Within DFT-PBE, AsBiCdSn in R3m, no. 160 (remark: doubtful) is found to have a density of electronic states g(E) within roughly 0.2 eV on either side of the Fermi level of 0.082 states/eV per atom.